crystal  case  method  remark  critical defect concentration for a 10% drop in κL at room temperature [per cm³]  critical defect concentration for a 50% drop in κL at room temperature [per cm³]
rocksalt MgO  Zr incorporated on the Mg sublattice, defect charge +1, spin moment 1 μB, phonon-electron scattering not included  r2SCAN + T-matrix and Boltzmann transport  this method missed its lab check on dopants that give free carriers; the defect's scattering is probably a little low; leaves out scattering by the defect's spin or reorientation  2.2e+19  3.5e+20